Simulation summary

At the r2SCAN meta-GGA level, La2AlSi2 in No. 71 (constrained to the La2InSi2 lattice) shows a mean distance to the closest neighbouring atom of 2.855 Å and a ⟨d_NN⟩ (Al site, 4-fold coordination) of 2.866 Å. According to rigid-ion Morse (force field), Sr2CaO3 in No. 164 (+1% (0001) biaxial strain) has a ΔE vs. the undeformed cell of 1.311 meV/atom and an average in-plane stress (σ_xx + σ_yy)/2 (tensile > 0) of 1.298 GPa. According to GW (G0W0@HSE06), LaScTa2O8 in No. 5 (-3% (100) biaxial strain) has a computed direct band gap of 5.997 eV. At the HSE06 hybrid DFT level, LT-ZrMo2O8 (-1% strain applied along the [010] axis) shows a computed bandgap energy of 4.6 eV.